Calculated properties

Rh(100) surface with adsorbed 1,3-cyclohexadiene, 1.16 nm² cell, chd: 1,3-cyclohexadiene by optB88-vdW//rev-vdW-DF2 (remark: not checked against measurements; at best metastable in rev-vdW-DF2; a forced packing, past saturation) -> mean adsorption energy per adsorbate at 5.2 per nm² (negative values mean binding) -0.28 eV
adlayer of dmbd on Al/Ru-terminated RuAl(110), 1.01 nm² cell, dmbd: 2,3-dimethylbutadiene by r²SCAN+rVV10//rev-vdW-DF2 (remark: not checked against measurements; a forced packing, past saturation; the slab's lower magnetic state isn't used) -> mean adsorption energy per adsorbate at 3.9 per nm² (negative values mean binding) -1.10 eV